First-principles data

| Crystal | Symmetry | System | Functional | Remark | Bader charge of the Cl atom (defect charge +3) [e] |
|---|---|---|---|---|---|
| B4C | Cm | Cl on C's site, on the 2a site with 4 B neighbours at a mean 1.56 Å | r²SCAN | this charge state isn't settled | -0.78 |